First-principles data

otherwise H-terminated Si(110), reaction F* + H* → HF(g) (recombinative desorption) at two bonded surface atoms (Si-F and Si-H), surface cell area 1.25 nm²
functional: RPBE//r2SCAN+rVV10
remark: r2SCAN+rVV10 missed its lab check on barriers
activation barrier: 2.90 eV
reverse barrier (from the adsorbed products): 0.18 eV
overall barrier (largest rise from any state to a later one, desorption included): 2.90 eV

a-SiO2 surface, OH coverage 4.1 nm⁻², reaction O-H* + O-Ru(C5H5)* → (O)2Ru* + CpH (later ligand exchange; following O-H* + RuCp2 → O-Ru(C5H5)* + CpH; the grafted Ru is bonded to one O and one OH of the surface), surface cell area 1.45 nm²
functional: r2SCAN+rVV10
remark: this method missed its lab check on barriers; a spin crossing wasn't calculated; may be largely strain; one patch of a glass that a learned potential made
activation barrier: 1.03 eV
reverse barrier (from the adsorbed products): 0.29 eV
overall barrier (largest rise from any state to a later one, desorption included): 3.63 eV

β-Si3N4(0001) with 6.0 Si-H and 6.0 NH per nm², reaction Si-H* + SiMe3(NMe2) → Si-SiMe3* + HNMe2 (SiMe3(NMe2) = (dimethylamino)trimethylsilane), 1.50 nm² cell
functional: ωB97M-V//r2SCAN+rVV10
remark: r2SCAN+rVV10 missed its lab check on barriers
activation barrier (from the adsorbed state): 2.41 eV
transition-state energy (relative to the separated reactants): 1.75 eV

fluorinated monoclinic HfO2(-111), with 18.3 F per nm², ligand transfer F* + Ga(NMe2)3 → NMe2* + GaF(NMe2)2, which hands NMe2 to a top Hf atom (originally bonded to 5 F and 3 O), 1.31 nm² cell
functional: r2SCAN+rVV10
remark: this method missed its lab check on barriers; a higher saddle may lie on the way; a lower path may exist; the starting site has a lower form; the surface is metastable, as it has a lower form
activation barrier (from the adsorbed state): 0.59 eV
transition-state energy (relative to the separated reactants): -0.54 eV
reverse barrier (from the adsorbed products): 0.65 eV
overall barrier (largest rise from any state to a later one, desorption included): 1.69 eV

a-AlN, reaction Al-N + NH3 → Al-NH2 + H-N of one molecule with one Al-N bond, one typical site: 1.84 Å bond, attacked Al with 4 N neighbors, leaving N with 4 Al neighbors, angles to the bond 85°, 126° and 129°
functional: rev-vdW-DF2 on r2SCAN+rVV10 geometries
remark: barely checked against measurements; a learned potential made the glass; other bonds change too; probably about 0.2 eV too low, to judge by coupled cluster on molecules; the search is unsure in glasses with a metal; the attacked bond doesn't fully break
activation barrier (from the molecule's lowest state beside the bond): 0.70 eV

amorphous Al2O3 with 7.2 OH per nm², reaction OH* + BuCCH → C6H9* + H2O (BuCCH = 1-hexyne), 1.11 nm² cell
functional: optB88-vdW//r2SCAN+rVV10
remark: r2SCAN+rVV10 missed its lab check on barriers; includes a surface proton's move; one patch of a glass that a learned potential made; the slab has a lower form
activation barrier (from the adsorbed state): 1.31 eV

diamond(111), with one H on each top C atom, reaction C-H* + MoO2Cl2 → C-MoO2Cl* + HCl (ligand exchange on a hydrogen-ended surface), surface cell area 0.88 nm²
functional: HSE06-D3(BJ)//r2SCAN+rVV10
remark: not checked against measurements; its electronic state is in doubt
activation barrier (from the adsorbed state): 3.62 eV
overall barrier (largest rise from any state to a later one, desorption included): 3.62 eV

bare GaAs(110) surface, reaction Si (adatom) + Ga (top layer) → Si (top layer) + Ga (adatom) (an adatom's exchange into the top layer), surface cell area 1.35 nm²
functional: HSE06-D3(BJ)//r2SCAN+rVV10
remark: not checked against measurements
activation barrier: 0.89 eV
reverse barrier: 1.74 eV

clean (100) surface of TiN, reaction Ru(dmbd)(CO)3 → Ru(CO)3* + dmbd* (Ru(dmbd)(CO)3 = tricarbonyl(2,3-dimethylbutadiene)ruthenium) at a full inhibitor layer of acetic acid (bound by AcOH → C2H3O2* + ½ H2; 5.6 per nm²), 1.78 nm² surface unit cell
functional: r2SCAN+rVV10
remark: not checked against measurements; from a constrained structure, not a true saddle; its electronic state is in doubt
activation barrier (from the adsorbed state): 4.31 eV

chlorine-covered silicon (001)-2×1 surface with its in-plane lattice parameter changed by −1.5%, reaction Ge (second layer) + Si (top layer) → Ge (top layer) + Si (second layer) (direct exchange between the top two layers; the two bonded atoms swap places directly, with no adatom or vacancy to help), surface cell area 2.29 nm²
functional: r2SCAN+rVV10
remark: not checked against measurements
activation barrier: 3.54 eV
reverse barrier: 3.20 eV

hydroxylated hexagonal La2O3(0001), with 10.0 OH per nm², reaction O-H* + HfCl4 → O-HfCl3* + HCl (first ligand exchange), 1.20 nm² cell
functional: r2SCAN+rVV10
remark: this method missed its lab check on barriers; a higher saddle may lie on the way; a lower path may exist; other bonds change too; the saddle may be that of another motion
activation barrier (from the adsorbed state): 1.97 eV
transition-state energy (relative to the separated reactants): -1.96 eV
reverse barrier (from an intermediate): 1.92 eV

organosilica glass (SiCOH) with equimolar CH3 and Si (model composition Si22C22O33H66), reaction Si-O + HF → Si-F + H-O of one molecule with one Si-O bond, for the bond that gave the lowest TS in the search
functional: r2SCAN on r2SCAN+rVV10 geometries
remark: barely checked against measurements; the glass is a bond-switching model; probably about 0.2 eV too low, to judge by coupled cluster on molecules; a higher saddle may lie on the way
activation barrier (from the molecule's lowest state beside the bond): 1.12 eV